A Ru interstitial (Ruᵢ) in ordered GeSe₀.₂₅S₀.₇₅ (P-1) (ordered alloy) was studied in r2SCAN+rVV10 (remark: the spin is unsure; a lower state may be missing), where its m_loc(Ru), q = -1, PAW-sphere projection equals 0.28 μB.